Simulation summary

At the HSE06 on r2SCAN geometries level, an O atom (bonded to 2 Ga and 1 Zn; 2.96 Å from the defect) at an O vacancy holding one H (charge -1; as H on metal; the missing O was bonded to 1 In, 1 Ga and 1 Zn; nearest metals Zn at 1.6 Å, Ga at 2.1 Å, In at 2.7 Å, In at 3.6 Å and In at 3.7 Å) in low-density a-InGaZnO4 (ρ = 5.24 g/cm³) (remark: such values missed their lab check; a learned potential made the glass; metals trap two of the electrons, and in HSE06 such forms are almost never as stable as charge +1; includes a lasting rearrangement of the glass) shows an electric quadrupole coupling constant C_Q of the O-17 nucleus of 5.93 MHz.